Calculations on caesium silver bismuth chloride double perovskite [Fm3̄m] (r2SCAN+rVV10 optimized structure) with G0W0@r2SCAN yield a computed smallest direct band-gap energy Eg,dir of 4.70 eV.